DFT results

1. LaRhNiP2 in P4/nmm, (100) surface, 8.1 Å film: r2SCAN surface energy 1.12 J/m2
2. Fe5Ni6Cu in Cmmm: PBEsol ΔEf -0.03 eV per atom
3. (010) ordered PbSe0.5Te0.5 surface in C2/m, slab thickness = 17.8 Å: LDA ionisation energy 4.97 eV
4. RhSn4 in C2/m, neutral missing Rh atom (V_Rh), 30-site supercell: HSE06 near-Fermi-level density of states (DOS, window half-width ≈ 0.4 eV) 0.356 states/eV per atom
5. (100) AgCl surface in P42/mnm, slab thickness = 7.1 Å: PBEsol ⟨dNN⟩ 2.472 Å, film thickness t from the outermost nuclear positions 4.379 Å, separation of the closest pair of atoms 2.447 Å
6. Al3BN2P2 in P3m1: PBEsol (remark: without LO-TO splitting) highest optical phonon frequency at Γ 867 cm^-1
7. Mg3RhPt2 in P-3m1, neutral Rh vacancy, 48-atom cell: HSE06 near-Fermi-level density of states (DOS, window half-width ≈ 0.4 eV) 0.184 states/eV per atom
8. MgZn3Se2Te2 in P3m1: MS1 theoretical maximum gap around the Fermi energy 1.141 eV, theoretical occupied-unoccupied gap 1.141 eV
9. La2IrAg in R-3m, (11-20) surface, 8.4 Å film: SG4 workfunction 3.14 eV
10. (110) La2O surface in P4/mmm, slab thickness = 7.7 Å: BLYP (remark: doubtful) near-Fermi-level density of states (DOS, window half-width ≈ 0.2 eV) 0.820 states/eV per atom
11. BaInTeO6 in P312: PBEsol near-Fermi-level density of states (DOS, window half-width ≈ 0.2 eV) 1.063 states/eV per atom, Voigt–Reuss–Hill shear modulus 30.56 GPa, E_VRH 81.07 GPa, elastic stiffness coefficient c11 153.1 GPa, elastic stiffness coefficient c12 86.12 GPa, elastic stiffness coefficient c13 49.29 GPa
12. La5AuSn2 in Pbam, Ge at the Sn position (Ge_Sn), 1/8 substitution: r2SCAN unit-cell parameter a 8.334 Å, lattice constant b 12.98 Å, cell length c 4.859 Å, doped-site bond distance d_avg, averaged over the 9 nearest neighbours 3.373 Å, per-atom volume change ΔV/V0 -1.097 %
13. YNi3AlB in P6/mmm, neutral missing Y atom (V_Y) (next to 6 Al, 12 Ni and 2 Y), 36-site supercell: HSE06 near-Fermi-level density of states (DOS, window half-width ≈ 0.4 eV) 0.405 states/eV per atom
14. (010) Si3CSn2 surface in Cm, slab thickness = 3.8 Å: HSE06 conduction band minimum below the vacuum level 3.91 eV
15. Hf6Fe5Ni in Immm, neutral missing Fe atom (V_Fe) (site 2 of 3), 24 atoms per supercell, pure elements as reference: HSE06 (remark: doubtful: it includes the strain energy of another functional's geometry) defect formation enthalpy ΔHf 0.49 eV
16. Ba2SrAg in Pnma, (100) surface, 12.7 Å film: vdW-DF-cx (remark: doubtful: it includes the strain energy of another functional's geometry) surface energy 0.78 J/m2
17. Mo2Cr3Fe in R-3m: MS2 near-Fermi-level density of states (DOS, window half-width ≈ 0.4 eV) 1.202 states/eV per atom
18. BaCaMg in I4mm, neutral missing Ca atom (V_Ca), 27-site supercell: PBEsol near-Fermi-level density of states (DOS, window half-width ≈ 0.4 eV) 1.154 states/eV per atom
19. CaSbO4 in P-1: MACE-MPA-0 (machine-learned potential) lowest optical-branch frequency at the BZ center (negative for an imaginary mode) 115.3 cm^-1
20. Ta4W2Mo3 in P-3m1: PBEsol near-Fermi-level density of states (DOS, window half-width ≈ 0.4 eV) 0.611 states/eV per atom, Voigt–Reuss–Hill shear modulus 103.0 GPa, E_VRH 272.7 GPa, elastic stiffness coefficient c11 389.8 GPa, elastic stiffness coefficient c12 195.0 GPa, elastic stiffness coefficient c13 189.9 GPa
21. Al2Fe25 in I4/mmm, middle impurity pair: TM (remark: doubtful: it includes the strain energy of another functional's geometry) pair interaction energy (negative = attractive) 1.060 eV
22. PtAu2 in P-3m1: r2SCAN volume per atom 16.7 A^3/atom
23. SrLa3Ti4O12 in Pmm2, neutral Sr-on-La antisite (Sr_La) (site 3 of 3), 40-site supercell: PBEsol near-Fermi-level density of states (DOS, window half-width ≈ 0.4 eV) 0.332 states/eV per atom
24. CuHg2GaTe4 in I-4, neutral Cu self-interstitial (Cu_i), 32 atoms per supercell, pure elements as reference: r2SCAN+SOC (remark: doubtful: it includes the strain energy of another functional's geometry) defect formation enthalpy ΔHf 1.23 eV